formula; symmetry; case; method; remark; result; experimental value
W2OsN; P6_3/mmc, hexagonal; -; r2SCAN; -; "elastic shear modulus 224 GPa; Young's modulus E 564 GPa"; -
NaLiPbSnBi6; R3m; -; r2SCAN+rVV10; -; "energy relative to competing phases 56 meV atom⁻¹; E_coh 2.57 eV/atom; N(E_F) 0.09 per eV per atom"; -
Zr2GeO6; Pbcn, orthorhombic; -; r2SCAN, without spin-orbit coupling, over all directions; -; electron effective mass 1.61 m_0; -
rocksalt cadmium selenide; -; -; r2SCANh; without LO-TO splitting; highest optical phonon frequency at Γ 90 cm⁻¹; CdSe (wurtzite, P63mc): zone-centre TO phonon 172 cm⁻¹ (E1 (E perpendicular to c))
cobalt gallate (CoGa2O4); Fd-3m, cubic; -; r2SCAN; -; "mass per unit volume 6.01 g/cm³; energy relative to competing phases -9 meV atom⁻¹; E_coh 4.95 eV/atom"; -
SbS2; P-3m1, trigonal; -; rev-vdW-DF2; -; ΔE_f -0.14 eV/atom; -
TlCuCd2Sb2Se2S4; Pmn2_1, orthorhombic; -; r2SCAN; -; B_0 12 GPa; -
Fe3CoNi4; P4/mmm, tetragonal; -; phonons alone in PBEsol, with the spins held in order, at 300 K; -; "intrinsic (phonon-limited) resistivity ρ at 300 K 2.46 uOhm cm; phonon-limited electron mean free path at 300 K 56.4 nm"; -
Rb2Ce2S5; Cmce, orthorhombic; -; HSE06; -; calculated band gap E_g 1.46 eV; -
Zn2AsI; I-42d, tetragonal; -; r2SCAN; -; "elastic shear modulus 18 GPa; Young's modulus E 48 GPa"; -
Zn6Mn5Ge3N14; R3; -; r2SCAN; -; "largest atom-resolved magnetic moment 3.10 Bohr magnetons; magnetization 0.62 T; Fermi-level spin polarization magnitude 100 %; lowest energy among non-FM spin configurations, referenced to FM 23 meV per magnetic atom"; -
V2BeSi3; C222_1, orthorhombic; -; r2SCAN; -; B_0 178 GPa; -
VS3; P1; -; r2SCAN; -; net magnetization 0.00 μB/atom; -
Pd5SnGe2; I4/mcm, tetragonal; -; PBEsol; -; ΔE_f -0.49 eV/atom; -
calcite-type titanium borate; -; -; r2SCAN; -; "elastic shear modulus 78 GPa; Young's modulus E 205 GPa"; -
CaYO2F; R3m, rhombohedral; -; r2SCAN; -; ΔE_f -3.64 eV/atom; -
Cu12Si5O16; I23, cubic; -; HSE06; -; cell volume per atom 17.6 Å^3/atom; -
MgZnO2; P3m1, trigonal; (11-20) surface plane; r2SCAN; -; γ_surf 1.35 J m-2; -
GeTe3; P3m1, trigonal; -; r2SCAN; -; ΔE_f 0.02 eV/atom; -
InAlAs2; R3m, rhombohedral; -; HSE06; -; calculated band gap E_g 1.39 eV; -
tetragonal tungsten disilicide; -; -; r2SCAN, from the Fermi surface; -; average Drude plasma frequency 2.73 eV; plasma energy 1.7 eV (in the basal plane, optical)
LiVO2; Cmc2_1, orthorhombic; -; r2SCAN+U; -; "elastic shear modulus 61 GPa; Young's modulus E 157 GPa"; -
Ba4Sr3LaPt2; C2, monoclinic; (010) surface plane; r2SCAN; -; γ_surf 0.33 J m-2; -
Sc3VO6; R-3, rhombohedral; -; r2SCAN+U with the gap of HSE06, with independent particles; -; "extinction coefficient κ of the film at a wavelength of 193 nm 0.16; film refractive index at 193 nm 2.53"; -